DFT results

* Ti<sub>4</sub>C<sub>2</sub>TeSe<sub>3</sub> in Amm2, no. 38: r²SCAN+rVV10 (remark: doubtful: it includes the strain energy of another functional's geometry) mixing energy relative to Ti<sub>2</sub>CTe<sub>2</sub> and Ti<sub>2</sub>CSe<sub>2</sub> in the I4/mmm structure -3.187 meV atom⁻¹
* TaNbFe<sub>4</sub>Al<sub>2</sub> intermetallic in R-3m, no. 166, (11-20)-oriented surface, 6.3 Å film: optB88-vdW (remark: doubtful) calculated band-gap energy 0.00 eV
* LiNbO3-type magnesium metasilicate, (11-20)-oriented surface, 4.8 Å film: DFT-PBEsol valence band maximum below the vacuum level 6.29 eV
* wurtzite aluminum arsenide in P6<sub>3</sub>mc, no. 186, Ge<sub>Al</sub>, 1 in 18: DFT-PBEsol (remark: doubtful) net spin magnetisation per cell 0.196 Bohr magnetons, largest local magnetic moment (spin contribution) 0.021 Bohr magnetons
* SnSb<sub>2</sub>Te<sub>4</sub> in R-3m, no. 166: HSE03 calculated minimum direct energy gap 0.308 eV
* RuCoSi<sub>2</sub> (ruthenium cobalt silicide) in P2<sub>1</sub>, no. 4: DFT-PBEsol ΔH<sub>f</sub> -0.66 eV/atom
* lithium metal (Li) in Fm-3m, no. 225, (001)-oriented surface, 17.2 Å film: DFT-PBEsol electron work function 3.17 eV; vs measured: Li (phase not stated): work function = 2.9 eV (polycrystal, not well substantiated, field emission)
* SnGe<sub>3</sub>Si<sub>2</sub>N<sub>8</sub> in C2, no. 5, Sn<sub>i</sub><sup>0</sup>, 28-atom cell: DFT-PBEsol greatest distance moved by any host atom 1.322 Å
* Sn2TeSe3 in C2/m: PBE+D3(BJ) Te–neighbour distance averaged over the 3 closest atoms 2.942 Å
* CdZnO<sub>2</sub> (cadmium zinc oxide), film, in (11-20) orientation,, about 8 Å thick (on the ordered crystal's own axes), with Sn for the outermost Cd: DFT-PBEsol valence band maximum below the vacuum level 5.41 eV
* Sn<sub>2</sub>SiGeO<sub>8</sub> in I-4, no. 82: PBE+D3 (remark: doubtful) directionally averaged hole effective mass (harmonic mean) 0.824 m₀
* TaW3Mo2 in Amm2: DFT-PBE (remark: doubtful: it includes the strain energy of another functional's geometry) mixing energy relative to W<sub>2</sub>Mo and Ta<sub>2</sub>Mo in the Fmmm structure -47.42 meV atom⁻¹
* HfTiNb<sub>4</sub>Mn<sub>2</sub>P<sub>4</sub> in Pm, no. 6: DFT-PBE (remark: doubtful: it includes the strain energy of another functional's geometry) mixing energy relative to HfNb<sub>2</sub>MnP<sub>2</sub> and TiNb<sub>2</sub>MnP<sub>2</sub> in the Pmn21 structure 1.907 meV atom⁻¹
* AlBN<sub>2</sub>, film, in (11-20) orientation,, about 7 Å thick (on the ordered crystal's own axes): PBE0@PBE conduction band minimum below the vacuum level 1.81 eV
* SrCl2, (010) film, about 13 Å thick, with I for the outermost Cl: DFT-PBE conduction band minimum below the vacuum level 3.00 eV
* WMoSTe<sub>3</sub> in Pmc2<sub>1</sub>, no. 26, 2D sheet, 2 layers: rev-vdW-DF2 (remark: doubtful) valence band maximum below the vacuum level 4.46 eV
* rock salt cesium chloride in Fm-3m, no. 225, (001)-oriented surface, 3.4 Å film: r²SCAN+D3(BJ) γ<sub>surf</sub> 0.15 J/m^2
* Ga<sub>6</sub>BiPO<sub>14</sub> in R3m, no. 160: GFN1-xTB (tight binding) incompressibility 90 GPa
* InGa<sub>5</sub>N<sub>6</sub> (indium gallium nitride) in P31m, no. 157, (10-10)-oriented surface, 14.6 Å film: HSE06@PBE conduction band minimum below the vacuum level 4.15 eV
* Mg3CdO4 in Pm-3m, neutral Mg vacancy, 32-atom cell: PBE+D3(BJ) net spin magnetisation per cell 0.065 Bohr magnetons, largest local magnetic moment (spin contribution) 0.005 Bohr magnetons
* corundum-type gallium(III) oxide: SevenNet-l3i5 (machine-learned potential) ΔH<sub>f</sub> -1.82 eV/atom; vs measured: Ga2O3 (C2/m): formation enthalpy = -1083.5 kJ/mol, or -2.2459 eV/atom (298 K)
* ReMoP<sub>2</sub>I<sub>2</sub> in Pmc2<sub>1</sub>, no. 26: optB86b-vdW mean density of states in a window of roughly ±0.4 eV centred on E<sub>F</sub> 0.548 states/eV per atom
* Hf<sub>4</sub>C<sub>3</sub>N in Pm-3m, no. 221: SevenNet-0 (machine-learned potential) V/N 12.3 Å³ per atom
* GaAlPSb in R3m, no. 160: SevenNet-l3i5 (machine-learned potential) ΔH<sub>f</sub> -0.24 eV/atom